At the PBEsol on HSE06 geometries level, the Hf–vacancy complex (Hf_Ga–V_Ga) in β-gallium oxide (charge -1, spin 1/2, on the Ga site with 4 O at a mean 1.84 Å and the Ga site with 4 O at a mean 1.84 Å, about Cs symmetry, nucleus: Ga with 4 O at 1.83 to 1.86 Å, 4.28 Å from the atom with the most spin) (remark: this charge is never the stable one) shows a ⁶⁹Ga quadrupolar coupling constant CQ of 14.7 MHz and a net unpaired spin inside the atomic Voronoi polyhedron of -0.001 electrons. At the r2SCAN with a full core hole level, an O atom (neighbours Zn at 1.96 Å (which has 4 O), Zn at 2.09 Å (4 O), In at 2.11 Å (5 O), In at 2.30 Å (5 O)) in low-density amorphous InGaZnO4 (5.53 g/cm³) (quenched, defect-free, sample ID 7, 1 eV broadening applied, energy calibrant: measured ZnO peak) (remark: such values missed their lab check; a learned potential made the glass) shows an O K-edge absorption threshold (taken at a cross-section of 0.25 Mb) of 531.73 eV, a spectral centroid Ec of the oxygen K-edge absorption in the range 528 to 548 eV of 538.07 eV, an O K-edge XANES peak energy (peak 1 of 2) of 534.2 eV and a hν at the 2nd of 2 O K-edge absorption maxima of 537.5 eV. At the r2SCAN with HSE06 band edges level, an Er atom occupying a Zn lattice site in ordered Mg0.25Zn0.75Se (P-43m) (chemically ordered alloy, elemental reservoirs (Δμi = 0 for all species)) (remark: the guest's 4f shell is frozen; not checked against measurements) shows a midgap formation energy of -2.04 eV and a favored charge state for the Fermi level at the gap center of 1 e. At the r2SCAN+rVV10 level, the band of the antisymmetric Mo-Cl stretch of Cl bonded to Mo (one mode per cell) at the reacting site after the step O-H* + (O)2MoCl3* → (O)3MoCl2* + HCl (earlier: MoCl5 binds at O-H and loses Cl as HCl, then the grafted group loses Cl as HCl to another O-H) on amorphous SiO2 slab bearing 4.1 OH per square nanometer of surface (cell area 1.5 nm²) (remark: one small patch, and a learned potential made the glass; the product may have lower forms; less sure, as it couples to atoms that were held) shows a weight of the assigned motion in the band of 79 %. At the DD-r2SCAN level, the Ti–vacancy complex (Ti_Mg–V_Mg) in magnesium oxide (most stable geometry for each charge state) (remark: the supercell may bias an open shell's anisotropy; not checked against measurements) shows a (dE_f/dε_∥)_min over orientations, (001) biaxial strain, tension positive, q = -2, EF = E_VBM of -144 meV/%, a (dE_f/dε_∥)_max over orientations, (001) biaxial strain, tension positive, q = -2, EF = E_VBM of -103 meV/%, a dE_f/dε for uniaxial stress ∥ [110] (ε > 0 in tension, q = -2, EF = E_VBM, min. over orientations) of -67 meV/% and a strain coefficient of the formation energy (tension positive) for uniaxial loading along [110] with free lateral relaxation, most positive over orientations, charge -2, Fermi level at EV of -41 meV/%. At the PBEsol + transition-state theory with r2SCAN vibrations level, a Si vacancy in molybdenum disilicide (I4/mmm) (remark: the same calculation in r2SCAN missed its lab check on diffusion in compounds) shows a log10 of the defect diffusivity in the basal plane in cm²/s at 300 °C of -7.1. According to DFT (PBEsol), the band of the antisymmetric deformation of CH3 bonded to N (3 modes per cell) at the reacting site after the step SiMe3(NMe2) → SiMe3* + NMe2* on Mo(110), with half a layer of O in threefold hollows (2×1) (1.1 nm² cell) (remark: such values missed their lab check in r2SCAN+rVV10; the product may have lower forms) has an intensity-weighted harmonic frequency ΣI_iω_i/ΣI_i of 1411 cm^-1. According to DFT (PBEsol), polar orthorhombic (Pca21) Hf0.5Zr0.5O2 with Zn on 3.12% of the cation sites and compensating vacancies on 1.56% of the O sites ((111) film at +2% biaxial strain, one quasi-random Zr16Hf15ZnO63 cell) (remark: not checked against measurements) has a lattice parameter a of 5.289 angstrom, a unit-cell parameter b of 5.076 angstrom and a unit-cell dimension along the c axis of 5.096 angstrom. According to LDA on r2SCAN+rVV10 geometries, a shorted capacitor of wurtzite Al0.86B0.14N (0001) between N-ended VN(111) electrodes (8 cation planes thick, ordered alloy with zigzag chains of the rarer cation, rock-salt VN strained to fit the film, single domain) (remark: the same calculation in r2SCAN+rVV10 missed its lab check; an electrode reconstructed; an interface reacted; sensitive to spin; includes any change in the interface's bonding) has a switching-induced shift of the electron injection barrier (P away from minus toward the electrode) of 0.19 eV. At the HISS level, V_Ge near the interface of a pseudomorphic Si0.5Ge0.5 epilayer on Si(001) (2.1 Å into the Si0.5Ge0.5 from interface 1, site bonded to 4 Si) (remark: one site in one model; a nearby site is lower; a lower state of another sort isn't counted; not converged with the cell's size; the same calculation in HSE06 missed its lab check) shows a thermodynamic charge-state transition energy (-1/-2) from the valence band top of Si0.5Ge0.5 of 0.66 eV. According to transition-state theory on rev-vdW-DF2 with r2SCAN+rVV10's prefactor, an adsorbed Os monomer on clean NiSi(010) (Miller indices referred to the Pnma cell with shortest edge b) (remark: the same calculation in r2SCAN+rVV10 missed its lab check on barriers; the thin slab distorts; the surface is metastable, as it has a lower form; the prefactor is assumed, and may be tenfold off) has a hopping rate per path in the easiest direction at 25 °C of 1.6e-11 s⁻¹, a hopping rate per path in the easiest direction at 100 °C of 8.5e-07 s⁻¹, a hopping rate per path in the easiest direction at 250 °C of 0.20 s⁻¹ and a hopping rate per path in the easiest direction at 400 °C of 200 s⁻¹. According to r2SCAN+rVV10, the etch step (*N)SiF3 + HF(g) → *NH + SiF4(g) (HF breaking the last Si-N back bond; once the site has reacted with 2 HF; the site also has a dative bond to *NH2) on a-Si3N4 surface model with 4.3 NH2 sites and 4.3 NH sites per nm² (target Si starting with three Si–F bonds (1.61, 1.61, 1.63 Å) and two Si–N bonds (1.73, 2.15 Å), 1.73 Å bond severed, in-plane cell area 1.16 nm²) (remark: one patch of a glass that a learned potential made; one site of one small amorphous model; the surface is metastable, as it has a lower form) has a zero-point energy correction to the adsorption energy prior to reaction of 0.07 eV. At the ωB97M-V/SMD//B3LYP-D4 level, Ge-O bond breaking by HCl(aq) in GeO modeled as a Ge(OH)-OGeOH cluster (3 more waters included explicitly, 1 mol dm⁻³ etchant with its components already associated, proceeds associatively) (remark: this method missed its lab check) shows a ΔGPC relative to isolated reactants (T = 25 °C) of -32.8 kJ mol⁻¹. According to r2SCAN meta-GGA, a Ga atom (bonded to 4 O; 3.33 Å from the defect) at interstitial H (charge -1; as H on metal; nearest metals In at 1.9 Å, In at 1.9 Å, Ga at 2.3 Å, In at 3.2 Å and Ga at 3.3 Å) in amorphous In-Ga oxide (In:Ga = 2:1) (remark: not checked against measurements; a learned potential made the glass; usually not the lowest form at this charge; without the cell's charged background, about 0.2 eV higher per unit of positive charge; with the core hole its sign may differ) has a Ga 1s BE shift (initial state only) vs. mean Ga BE of the defect-free film of -0.23 eV and an initial-state ΔBE(Ga 1s) vs. the same atom without the defect of -0.14 eV. According to collision-limit rate theory on PBE0-D3(BJ)//ωB97X-D3(BJ), gas-phase abstraction from Si(OCH3)4 by atomic bromine to form Si(OCH2)(OCH3)3 and HBr (remark: no saddle was found, and the real rate may be far lower) has an upper bound on log10(k∞/cm³ molecule⁻¹ s⁻¹) at 100 °C of -12.0, an upper bound on log10(k∞/cm³ molecule⁻¹ s⁻¹) at 200 °C of -10.9, an upper bound on log10(k∞/cm³ molecule⁻¹ s⁻¹) at 300 °C of -10.3 and an upper bound on log10(k∞/cm³ molecule⁻¹ s⁻¹) at 400 °C of -9.8. According to HSE06 ΔSCF, an O atom (bonded to 3 Al at 1.77 to 1.98 Å; 2.1 Å from the defect's centre; 4.7 Å into the amorphous Al2O3 from the interface) at an O vacancy (charge +2; 4.3 Å into the amorphous Al2O3 from the interface) in a stack of a-Al2O3/a-InGaZnO4 stack (remark: atoms' shifts narrowly missed their lab check; one small model of the interface; includes a wider rearrangement of the stack) has an O 1s core-level shift (CLS) referenced to the same atom in the defect-free cell of 1.37 eV. At the rev-vdW-DF2 level, the band of the antisymmetric C-H stretch of CH3 bonded to Si (mixed with the antisymmetric C-H stretch of CH3 bonded to N; 4 modes per cell) at the reacting site after the step SiMe2(NMe2)2 → SiMe2(NMe2)* + NMe2* on bare α-Al2O3(0001) (1.4 nm² cell) (remark: not checked against measurements; other bonds also changed, which the equation doesn't show; the product may have lower forms) shows an IR intensity per cell with the field normal to the surface of 13 km/mol. According to ωB97M-V/SMD//B3LYP-D4, the first transition state in the aqueous cleavage of the Sn-O bond of SnF3-OSi(OH)3 (a cluster model of a silicate of Sn) by HF (3 further explicit waters, etchant at 1 mol/L, a path on which the metal first binds the new group; at this point: Sn-F forms) has a WBI of the Sn–O bond to the leaving group of 0.56, a net atomic charge of the tin centre from intrinsic atomic orbitals of 2.09 e, a leaving-oxygen IAO charge of -1.04 e and a bond order (Wiberg) of the nascent Sn–F bond of 0.13. At the r2SCAN on r2SCAN+rVV10 geometries level, a Hf atom (bonded to 4 N, and to 2 O of the surface) of intact adsorbed Hf(NMe2)4 on hydroxylated (0001) surface of wurtzite ZnO with 5.6 bridging OH groups per nm² (θ = 0.92 nm⁻²) (remark: the slab has an unscreened polarization field; a bond of the surface opens) shows a ground-state Bader charge of Hf of 2.48 e, a Bader charge of Hf with the core hole (hole charge included) of 2.50 e and an adsorbate Bader electron gain in the core-hole state (overstates charge transfer) of 0.29. At the RPBE//rev-vdW-DF2 level, the reaction Ru(CO)4* → Ru(CO)3* + CO* on Al-terminated RuAl(100) whose surface already holds 1.9 CH3CH(CH2)CH3 per nm² (surface cell area 1.07 nm²) (remark: an adsorbed state may be short-lived; it may split as it lands) shows a forward barrier Ea,fwd, referenced to the adsorbed reactant of 0.05 eV. At the r2SCAN+rVV10 level, a lone Co adatom on the Ni-alloyed Ta(110) surface, with Ni in 25% of top-layer sites (remark: this method missed its lab check on metal adatoms; the adatom is metastable, as it's lower once it enters or rearranges the surface; the adatom is partly embedded, or the surface buckles under it; functionals disagree on its spin; the slab's magnetism may be an artefact; the added element's arrangement is assumed) shows an Ead, free-atom reference (negative for exothermic adsorption) of -4.590 eV. At the HISS + one-dimensional multiphonon theory with HSE06 coupling level, interstitial N in 3C-SiC (F-43m) (net spin 0 μB at charge +1 and 1 μB at charge 0) (remark: the spin is unsure; other routes probably dominate; such values missed their lab check badly, and real capture can be far faster) shows a direct non-radiative multiphonon capture cross-section for electrons at 300 K, defect initially in charge state +1 of 1.2e-22 cm². According to r2SCAN+rVV10, the band of the symmetric Ru-C stretch of CH3 bonded to three Ru (one mode per cell) at the reacting site after the step GaMe3 → GaMe2* + Me* on pristine Ru(0001) slab (cell area 1.0 nm²) (remark: not checked against measurements; the product may have lower forms) has an IR intensity per cell with the field normal to the surface of 0.2 km/mol. At the HSE06 on r2SCAN geometries level, an O atom (bonded to 4 In; 2.81 Å from the defect) at interstitial H (charge -1; as H on metal; nearest metals In at 1.8 Å, In at 2.3 Å, In at 2.4 Å, In at 3.6 Å and In at 3.7 Å) in amorphous ternary oxide containing indium and zinc in a mole ratio of 5 to 1 (remark: such values missed their lab check; a learned potential made the glass; usually not the lowest form at this charge; includes a lasting rearrangement of the glass) shows a ¹⁷O quadrupolar coupling constant C_Q of 1.98 MHz. According to HSE06 hybrid DFT, a V_O–N complex near the m-HfO2(001)/a-SiO2 interface (0.5 Å from interface 2 in m-HfO2) (remark: one site in one model) has a total spin moment in charge state +1 of 0.00 μ_B, a shortest bond distance from the N atom, to a neighbouring Si, charge state +1 of 1.661 angstrom and a partial charge of the nitrogen atom from intrinsic atomic orbitals, charge state +1 of -1.04 e. At the HSE06 on r2SCAN geometries level, a recoiling Ga atom in gallium nitride (P63mc) (WZ, 4 bonds to N, 192-atom cell, 0 K, knock-on ≈3° off [10-10], 59° from head-on with a bonded atom, impact parameter b = 0.6 Å to N 3.7 Å ahead, E_PKA = 51.4 eV, single run) (remark: not checked against measurements) shows a stored energy E_stored of the displacement damage after structural relaxation of 16.48 eV. According to DLPNO-CCSD(T)/CBS//B3LYP-D4 plus ωB97M-V/SMD solvation, the aqueous cleavage of the Si-H bond of SiH2(OH)-H by F⁻ (3 further explicit waters, etchant at 1 mol/L, associative path) (remark: this method missed its lab check) has a G_rel of the reactant complex (RC) at 25 °C, with the infinitely separated reactants set to zero of 21.8 kJ mol⁻¹, an activation free energy from the separated reactants to the first transition state (Si–F bond formation) at 25 °C of 47.6 kJ mol⁻¹, a relative free energy ΔG of the adduct IM1 at 25 °C (separated reactants taken as zero) of 33.6 kJ mol⁻¹, a relative free energy of the bond-cleaved second intermediate bearing a new group on its center (25 °C, sum of isolated reactants set to zero) of 88.4 kJ mol⁻¹, a ΔG‡ for H transfer via TS3 measured from the separated reactants at 25 °C of 94.4 kJ mol⁻¹ and a ΔGPC relative to isolated reactants (T = 25 °C) of -49.6 kJ mol⁻¹. According to r2SCAN ΔSCF, an O atom (neighbours Ga at 1.84 Å (which has 4 O), Ga at 1.89 Å (4 O), In at 2.35 Å (6 O), In at 2.54 Å (3 O); 3.66 Å from the defect) at an O vacancy holding one H (charge -1; as H on metal; the missing O was bonded to 1 In and 3 Ga; nearest metals Ga at 1.7 Å, Ga at 1.9 Å, Ga at 2.2 Å, In at 2.5 Å and Ga at 3.4 Å) in amorphous ternary oxide containing indium and gallium in a mole ratio of 1 to 2 (remark: not checked against measurements; a learned potential made the glass; it may ionize in a larger cell; metals trap two of the electrons, and in HSE06 such forms are almost never as stable as charge +1; without the cell's charged background, about 0.2 eV higher per unit of positive charge) has a XPS chemical shift ΔEb of the O 1s level relative to its mean in the defect-free film of -0.14 eV. At the r2SCAN+rVV10 level, α-PbO2-type TiO2 with 2 Y for Ti and 1 W for Ti in 16 formula units (lowest arrangement found, stress-free) (remark: this method missed its lab check; the rutile cell can't hold a distortion that may lower it; the α-PbO2-type cell is partly reconstructed; these methods wrongly put other TiO2 phases below rutile; the α-PbO2-type cell's phonons weren't tested) shows a ΔE_tot w.r.t. the rutile-type phase of -81.7 meV per formula unit. At the PBE0-D3(BJ)//ωB97X-D3(BJ) level, gaseous MnCp(CO)(CNMe) (name: carbonyl(cyclopentadienyl)(methyl isocyanide)manganese) (remark: the singlet is spin-contaminated, so the true gap may differ much; a ground state's spin is unsure) shows an E(singlet) − E(triplet) of 0.38 eV. At the r2SCAN meta-GGA level, an In atom (bonded to 4 O and 1 H; to 5 O without the defect; 1.90 Å from the defect) at an O vacancy holding one H (charge +1; as H on metal; the missing O was bonded to 2 In and 2 Zn; nearest metals In at 1.9 Å, Zn at 2.0 Å, Zn at 2.2 Å, In at 3.0 Å and Ga at 3.0 Å) in amorphous In-Ga-Zn oxide (In:Ga:Zn = 1:1:4) (remark: not checked against measurements; a learned potential made the glass; without the cell's charged background, about 0.2 eV higher per unit of positive charge; with the core hole its sign may differ) shows an In 1s BE shift (initial state only) vs. mean In BE of the defect-free film of 0.21 eV and an initial-state ΔBE(In 1s) vs. the same atom without the defect of 0.51 eV. According to r2SCAN+rVV10, the etch step (*Si)3Si(CH3) + HCl(g) → (*Si)3SiCl + CH4(g) (HCl replacing CH3) on Si(111), with one CH3 on each top Si atom (1.15 nm² cell) has an outward dipole moment of the cell at the TS relative to the unreacted surface of -0.55 e Å, a transition-state Hirshfeld charge of the reacting silicon atom of 0.17 e, a transition-state Hirshfeld charge of the reacting carbon atom of -0.13 e, a transition-state Hirshfeld charge of the reacting chlorine atom of -0.32 e, a transition-state Hirshfeld charge of the reacting hydrogen atom of 0.01 e and a change in outward dipole moment per cell after the reaction step and removal of any gaseous product, relative to the surface before the step of -0.18 e Å.